DFT results

Calculations on an O atom (bonded to 3 In at 2.07 to 2.26 Å) in InGaZnO$_{4}$ in the amorphous phase (defect-free, quenched sample 7) with r2SCAN meta-GGA (remark: such values missed their lab check; a learned potential made the glass) yield a quadrupole coupling C_Q of ¹⁷O of 5.36 MHz and a field-gradient asymmetry η of 0.43.
With non-spin-polarized r2SCAN+rVV10//rev-vdW-DF2 in VASP, we obtain for the reaction Al(C2H5)2* + CuCl* → Al(C2H5)2Cl* + Cu* on θ-CuAl2(001) (remark: the same calculation in rev-vdW-DF2 missed its lab check; these minima needn't be the lowest) a forward barrier from the local minimum just before the transition state of 0.659 eV and a reverse barrier from the local minimum just after the transition state of 0.537 eV.
Calculations on the reaction SiI* + H* → HI* + Si* on Si-terminated hexagonal MoSi2(10-11) with optB88-vdW//rev-vdW-DF2 (remark: the same calculation in rev-vdW-DF2 missed its lab check; no saddle was found on the path) yield an energy of the proposed path's top above the separately adsorbed reactants of 1.64 eV.
With TASK on r2SCAN geometries, we obtain for Ga-site-doped GaAs (F-43m) with 8.1×10²⁰ Cd atoms per cm³ (3.7% of that sublattice) (periodic array of neutral dopants, at the undoped r2SCAN lattice, no spin-orbit coupling) (remark: not checked against measurements) a shift of the valence band edge on doping (aligned at the host's cores) of 0.163 eV, a spectral weight kept by the valence band edge of 88 %, a share of the valence band edge on Cd of 4.7 %, a shift of the conduction band edge on doping (aligned at the host's cores) of 0.051 eV, a spectral weight kept by the conduction band edge of 94 % and a share of the conduction band edge on Cd of 0.2 %.
Calculations on the aqueous equilibrium [AsO2(OH)2]⁻ + C2H2O4 ⇌ [As(C2O4)(OH)4]⁻ (ligand, in any protonation state: oxalate) with ωB97M-V/SMD//B3LYP-D4 with 12 explicit outer waters (remark: not checked against measurements, and ωB97M-V/SMD's mean absolute error on binding constants is 1.8 log units) yield a log10 of the equilibrium constant at 25 °C of 0.6 and a standard Gibbs energy of reaction at 25 °C of -3.3 kJ/mol.
Calculations on an isolated He⁰–Ar⁰ atom pair (lowest electronic state found, head-on collision, by centre-of-mass energy) with scalar-relativistic CCSD(T) (remark: the same calculation in r2SCAN missed its lab check on noble gases' repulsion below 80 eV) yield a distance of closest approach (at 1000 eV) of 0.1906 Å and a distance of closest approach (at 3000 eV) of 0.0963 Å.
With HSE06 on r2SCAN geometries, we obtain for an In atom (bonded to 6 O at 2.11 to 2.25 Å) in amorphous indium gallium zinc oxide with an atomic ratio of In:Ga:Zn = 3:1:1 (defect-free, quenched sample 3) (remark: such values missed their lab check, which had only other elements; a learned potential made the glass) a quadrupole coupling C_Q of ¹¹⁵In of -89 MHz.
With B2GP-PLYP-D3(BJ)//ωB97X-D3(BJ), we obtain for the gas-phase dissociative ionization e⁻ + SnCl2(NHMe2) → SnCl(NHMe2)⁺ + Cl + 2 e⁻ (remark: not checked against measurements) a thermochemical threshold energy at 0 K of 10.08 eV.
Calculations on a stack of h-BN on monolayer WSe2 (interface 2) with HSE06+D3(BJ) (remark: this method missed its lab check) yield a valence band offset (VBM of monolayer WSe2 less that of h-BN) of 1.50 eV and a conduction band offset (CBM of h-BN less that of monolayer WSe2) of 2.28 eV.
Calculations on the reaction Ru(EtCp)(dmpd)* → Ru(cyclo[C(CHCH3)CHCHCHCH])(dmpd)* + H* on Ru(0001) precovered with 3.8 NH per nm² (1.59 nm² cell, dmpd: 2,4-dimethylpentadienyl) with RPBE//rev-vdW-DF2 yield an energy of the transition state less that on the clean surface, both relative to the gas of 0.91 eV.
Calculations on CH$_{3}$C(CH$_{2}$)CH$_{3}$* on Al-terminated Al$_{3}$Ti(110) with r2SCAN+rVV10//rev-vdW-DF2 (remark: the same calculation in rev-vdW-DF2 missed its lab check on binding energies) yield a harmonic free energy of adsorption at 10 Pa (200 °C) of 0.60 eV, a harmonic free energy of adsorption at 10 Pa (300 °C) of 0.83 eV and a harmonic free energy of adsorption at 10 Pa (400 °C) of 1.06 eV.
With HSE06 hybrid DFT, we obtain for a stack of SiO2 on the polar faces of Al0.25Ga0.75N (interface 1, the metal face, (0001), of Al0.25Ga0.75N against SiO2) (remark: one small model of the interface; this method missed its lab check) a valence band offset (VBM of Al0.25Ga0.75N less that of amorphous SiO2) of 0.99 eV and a conduction band offset (CBM of amorphous SiO2 less that of Al0.25Ga0.75N) of 2.76 eV.
With r2SCAN+rVV10//rev-vdW-DF2, we obtain for Ti(NH3)CpCl2 adsorbed on N/Ti-terminated TiN(100) (remark: the same calculation in rev-vdW-DF2 missed its lab check; some starts fell apart, so it may be short-lived) a formation energy (against Ti(s), CH4(g), HCl(g), NH3(g) and H2(g)) of 0.16 eV.
Calculations on the gas-phase dissociative electron attachment e⁻ + thiophene → C4H3S (SMILES [c]1ccsc1) + H⁻ with r2SCAN-D4//ωB97X-D3(BJ) (remark: not checked against measurements) yield a thermochemical threshold energy at 0 K of 4.03 eV.
With r2SCAN meta-GGA, we obtain for bismuth at the indium position (Bi$_{In}$) in bixbyite In$_{2}$O$_{3}$ (on the In site with 6 O neighbours at a mean 2.19 Å, net spin 0 μB at charge +2 and 1 μB at charge +1, in a metastable form at charge +2) (remark: the host also self-traps holes; such barriers missed their lab check, and real ones can be far lower) a classical capture barrier from the configuration-coordinate curves (hole capture at charge +1) of 0.01 eV.
Calculations on ε-Ti$_{2}$N with LAK (remark: not checked against measurements) yield a ballistic conductance per area (across the (001) plane) of 0.821 ×10¹⁵ S/m², a ballistic conductance per area (across the (100) plane) of 0.426 ×10¹⁵ S/m², a ballistic conductance per area (across the (110) plane) of 0.423 ×10¹⁵ S/m², a ballistic conductance per area (across the (101) plane) of 0.743 ×10¹⁵ S/m², a ballistic conductance per area (across the (111) plane) of 0.694 ×10¹⁵ S/m² and a ballistic conductance per area (mean over all planes) of 0.584 ×10¹⁵ S/m².
Calculations on the aluminum–carbon complex (Al$_{Si}$–C$_{i}$) in c-Si (charge 0, C2v symmetry, local vibrational mode: the 3rd highest of 3) with r2SCAN meta-GGA yield a share of the mode's kinetic energy (on the defect's Al) of 0.40, a share of the mode's kinetic energy (on a Si 2.35 Å from the defect's Al, the higher in share of 2 such) of 0.22, a share of the mode's kinetic energy (on a Si 2.35 Å from the defect's Al, the lower in share of 2 such) of 0.22 and an angle of the motion from a ⟨110⟩ direction (for the defect's Al) of 0 degrees.
Calculations on Ni(CH2CHCH2)Cp adsorbed on Al/Ni-terminated NiAl(110) precovered with 12.8 Al per nm² (0.94 nm² cell) with optB88-vdW//rev-vdW-DF2 (remark: the same calculation in rev-vdW-DF2 missed its lab check on clean surfaces; it binds differently on the clean surface) yield a change in adsorption energy from the clean surface (positive if weaker) of -0.18 eV.
Calculations on the aqueous cleavage of the Si-N bond of Si(NHSiH3)3-NH2 (a cluster model of silicon nitride) by water (helped by NH4⁺) (3 further explicit waters, etchant at 1 mol/L, associative path) with PBE0-D3(BJ)/SMD//B3LYP-D4 (remark: this method missed its lab check) yield a Gibbs energy of the reactant complex relative to the separated reactants (25 °C) of 13.3 kJ/mol, a Gibbs energy of the intermediate relative to the separated reactants (adduct, 25 °C) of 5.6 kJ/mol, a Gibbs energy of the second transition state relative to the separated reactants (Si-N breaks, 25 °C) of 10.2 kJ/mol and a Gibbs energy of the product complex relative to the separated reactants (25 °C) of -38.2 kJ/mol.
With HSE06 hybrid DFT, we obtain for zinc at the silicon position (Zn$_{Si}$) in beta-Si$_{3}$N$_{4}$ (charge 0, spin 1, about Cs symmetry, nucleus: N with 2 Si at 1.73 Å and 1 Zn at 1.99 Å, 3.05 Å from the atom with the most spin) a principal ¹⁴N hyperfine value (smallest in size) of -5.22 MHz, a principal ¹⁴N hyperfine value (middle in size) of -5.60 MHz, a principal ¹⁴N hyperfine value (largest in size) of 45.6 MHz and a core-polarization part of the isotropic ¹⁴N hyperfine coupling of -16.9 MHz.
Calculations on one impact of a neutral 6.8 eV Xe atom on pristine platinum (111) surface (incident at 45° from the normal, on a line that passes 1.08 Å from Pt at the top and 1.87 Å from Pt at the top, slab at 0 K, depths below the host's highest atom, negative above it) with r2SCAN molecular dynamics (remark: one trajectory, not a mean) yield a kinetic energy of the projectile (at 129.6 fs) of 3.04 eV, a kinetic energy of the projectile (at 135.6 fs) of 2.85 eV, a kinetic energy of the projectile (at 193.4 fs) of 3.88 eV, a kinetic energy of the projectile (at 247.1 fs) of 4.02 eV, a kinetic energy of the projectile (at 273.9 fs) of 3.99 eV and a kinetic energy of the projectile (at 327.8 fs) of 3.92 eV.
With r2SCAN+rVV10, we obtain for a surface Ni atom (bonded to H and 4 Si, and to B of the adsorbate; 0.3 Å above the adsorbate-free surface's top heavy atom; one of 2 alike) beside intact adsorbed B2H6 on bare (010) surface of NiSi (space group Pnma, b < a and b < c) (coverage 0.89 per nm²) (remark: the thin slab distorts; the surface is metastable, as it has a lower form; at best metastable, as a reacted form is lower; a bond of the surface opens) a bond length Ni-H of 1.60 Å, a shortest bond length Ni-Si of 2.28 Å, a longest bond length Ni-Si of 2.37 Å and a bond length Ni-B (to the adsorbate) of 2.20 Å.
Calculations on the gas-phase reaction CoCp2 + Si(NH2)4 → Co(NHSi(NH2)3)Cp + CpH (second reactant: a molecular model of an amino group; surface modeled: silicon nitride) with r2SCAN-D4//ωB97X-D3(BJ) (remark: not checked against measurements; the saddle lies below the separated products; another of the model's groups binds in the highest saddle, which may lie too low) yield an activation enthalpy at 298 K (from separated reactants, quartet path) of 115.3 kJ/mol.
With harmonic transition-state theory on rev-vdW-DF2, we obtain for CH$_{3}$C(CH$_{2}$)NH$_{2}$* → CH$_{3}$C(CH)NH$_{2}$* + H* on Rh(111) (remark: this method missed its lab check on barriers) a log10 of the forward rate constant in s⁻¹ (200 °C) of 10.4, a log10 of the forward rate constant in s⁻¹ (300 °C) of 10.8, a log10 of the forward rate constant in s⁻¹ (400 °C) of 11.1, a log10 of the backward rate constant in s⁻¹ (300 °C, per site at unit coverages) of 7.7 and a log10 of the reaction probability per collision from the gas (300 °C) of 0.0.